{"formula": "a-InGaZnO4 (low density, 5.53 g/cc)", "case": "Zn atom (bonded to 3 O and 1 H; to 5 O without the defect; 1.69 Å from the defect) at an O vacancy holding one H (charge -1; as H on metal; the missing O was bonded to 1 Ga and 3 Zn; nearest metals Zn at 2.0 Å, Ga at 2.2 Å, Zn at 2.5 Å, Zn at 2.5 Å and Zn at 2.7 Å)", "xc": "HSE06 on r2SCAN geometries", "remark": "such values missed their lab check; a learned potential made the glass; it may ionize in a larger cell; metals trap two of the electrons, and in HSE06 such forms are almost never as stable as charge +1; the sign means little, as η is near 1", "⁶⁷Zn NMR quadrupolar coupling parameter C_Q [MHz]": 19.0}